DFT results

## TlHg3Cl7 (C2/m)
r²SCAN+rVV10 results
mean Bader basin volume (Tl): 32.0 Å³
mean Bader basin volume (Hg): 21.8 Å³
mean Bader basin volume (Cl): 27.9 Å³